Simulation summary

r2SCAN+rVV10 run on bare GaN(10-10), surface Ga atom (bonded to 3 N, and to C of the adsorbate; 0.1 Å above the adsorbate-free surface's top heavy atom) beside intact adsorbed AlMe3, coverage 1.01 per nm² (remark: partly dissociated, with a bond stretched by over 18%; at best metastable, as a reacted form is lower) finished: smallest bonded Ga–N distance = 1.87 Å, maximum Ga–N bond length = 2.01 Å, Ga(surface)-C(adsorbate) bond distance = 2.00 Å